| Compound | Space group | Case | Theory | Remark | Result |
|---|---|---|---|---|---|
| amorphous InGaO_x (In/Ga = 1/5) | - | O atom (bonded to 3 Ga; 3.77 Å from the defect) at an O vacancy holding one H (charge +1; as H on metal; the missing O was bonded to 3 Ga; nearest metals Ga at 1.9 Å, Ga at 2.2 Å, Ga at 2.5 Å, Ga at 3.4 Å and Ga at 3.4 Å) | r2SCAN | not checked against measurements; a learned potential made the glass; includes a lasting rearrangement of the glass; without the cell's charged background, about 0.2 eV higher per unit of positive charge; with the core hole its sign may differ | initial-state chemical shift of the O 1s binding energy from its mean in the defect-free film -0.25 eV; initial-state O 1s core-level binding energy shift relative to the same atom in the defect-free structure -0.04 eV |
| amorphous GaZnO_x (Ga/Zn = 2/1) | - | Zn atom (bonded to 4 O at 1.94 to 2.10 Å), quenched structure 6, no defects | r2SCAN | such values missed their lab check; a learned potential made the glass | zinc-67 quadrupolar coupling C_Q 20.8 MHz; η_Q 0.82 |
| gaseous GaH(OH)2 | - | name: hydridodihydroxogallium | binary-encounter-Bethe (BEB) theory on G0W0 levels//ωB97X-D3(BJ) | this method missed its lab check | peak total electron-impact ionisation cross-section 7.41 Å² |
| monoclinic ZrO2 | P2_1/c | Cl(O)-Sc(Zr), charge -1, spin 1/2, on the O site with 3 Zr at a mean 2.09 Å, about C1 symmetry, nucleus: Cl with 1 Sc at 2.40 Å, 2 Zr at 2.44 to 2.56 Å and 3 O at 2.69 to 2.74 Å, part of the defect, 2.44 Å from the atom with the most spin | HSE06 | - | C_Q(³⁵Cl) 9.59 MHz; quadrupolar asymmetry parameter η_Q 0.66; net spin within the atom's Voronoi cell 0.013 electrons; local p-channel spin population (PAW-sphere projection) -0.002 electrons; atomic d spin population ρ_d (PAW sphere) 0.003 electrons |
| Ge(100)-(2×1) with every dimer capped by one OH and one H, the OH groups aligned on one side of the row | - | C atom (in C6H18N3Sn; bonded to 3 H and N; one of 6 alike) of the adsorbed product of the step O-H* + Sn(NMe2)4 → O-Sn(NMe2)3* + HNMe2, 0.78 nm⁻² coverage | r²SCAN ΔSCF on r²SCAN+rVV10 geometries | its lab check passed, but had no case like this; the product may have lower forms | BE(C 1s) relative to E_vac of the surface prior to adsorption (single-line experimental calibration) 290.30 eV |
| α-Al2O3 | R-3c | Ca(Al)-H(i), charge +1, spin 1/2, about C1 symmetry, nucleus: Al with 6 O at 1.85 to 1.98 Å, 1.87 Å from the atom with the most spin | PBEsol on HSE06 geometries | - | ²⁷Al quadrupolar coupling constant -1.64 MHz; net spin within the atom's Voronoi cell -0.004 electrons |
| otherwise H-passivated Si(110) surface | - | reaction Cl* + H* → HCl(g) (recombinative desorption) at two top atoms that face each other across a trough (Si-Cl and Ge-H), lateral cell area of 1.25 nm² | transition-state theory on r²SCAN+rVV10 | this method missed its lab check on barriers; the products lie above the transition state | log10 of k in 1/s for the activated step at a temperature of 400 °C -5.7; log10 of k in 1/s for the activated step at a temperature of 600 °C -1.2; log10 of k in 1/s for the activated step at a temperature of 800 °C 1.7; log10 of k in 1/s for the activated step at a temperature of 1000 °C 3.7 |
| bilayer of GaSe-type GaInTe2 (Te-Ga-In-Te from the bottom) on GaSe-type GaInTe2 (Te-In-Ga-Te from the bottom) in AbbA BccB stacking | - | stacking listed bottom to top, anions in uppercase | rev-vdW-DF2 with spin-orbit coupling | not checked against measurements | valence band edge E_v relative to the upper vacuum level (at fractional position 0.12 along the line from Γ to K) -5.102 eV; layer 1 character of the valence-band maximum (bottom layer = 1) 42 %; layer 2 character of the valence-band maximum (bottom layer = 1) 58 %; zone-center conduction-band minimum (CBM) measured from the upper-surface vacuum level -4.423 eV; share of the CBM partial charge density in layer 1 from the bottom 48 %; share of the CBM partial charge density in layer 2 from the bottom 52 % |
| N_O near the SiO2/GaN polar-face interfaces | - | GaN(0001)/a-SiO2, Ga face, interface 1, 1.3 Å into a-SiO2, site coordinated by 1 Ga + 1 Si | TASK | one site in one model; includes a wider rearrangement of the stack; not converged with the cell's size; the same calculation in HSE06 missed its lab check | (+3/0) charge transition level above the VBM of GaN 0.50 eV |
| orthorhombic Sb2S3 | - | As(S) defect, substitutional on Wyckoff letter c (multiplicity 4), antimony coordination number 3, mean neighbour distance 2.72 Å | r²SCAN+rVV10 with HSE06 band edges | a further charge may be stable; this method missed its lab check | q_max (stable charge states) 5 e; lowest stable charge state -1 e |
| Ag at an W site in a-W50Si20N30 | - | mean value over the sites sampled | RPBE on r²SCAN geometries | not checked against measurements; a learned potential made the glass; some hops end in hardly any well; only 2 sites gave a value; sites were chosen for an easy hop of the host's atom | migration barrier into a neighboring W vacancy 0.28 eV |
| cubic Cu | Fm-3m | randomly distributed substitutional Rh on Cu sites, defect-to-lattice-site ratio 12.0:100, frozen ions, orientationally averaged | LDA + Kubo-Greenwood on PBEsol geometries | - | residual resistivity ρ_0 42.7 μΩ cm; specific residual resistivity of the defects ρ_0/c 3.6 μΩ cm per % of sites |